First-principles data

BiNbO4 (space group P-1), Gd substituting for Nb (site 2 of 2), 1 in 4 by N12 => net spin magnetic moment per cell 7 μB, largest atomic spin magnetic moment 6.740 μB
monoclinic Sr$_{2}$HfSnO$_{6}$ (space group P2$_{1}$/c), Sc atom occupying a Hf lattice site (Sc$_{Hf}$), site fraction 1/4 by r2SCAN+rVV10 => net spin magnetic moment per cell 0.953 μB, largest atomic spin magnetic moment 0.096 μB